## wurtzite GaN in P6_3mc, No. 186, Ca_Ga–Sc_Ga complex, charge 0, spin 1/2, about C1 symmetry, nucleus: Ga with 4 N at 1.92 to 1.96 Å, 1.96 Å from the atom with the most spin, the lower in isotropic coupling's size of 2 such
DD-PBE0 on HSE06 geometries results
C_Q(⁶⁹Ga): 21.2 MHz
Voronoi spin population of the atom: -0.007 electrons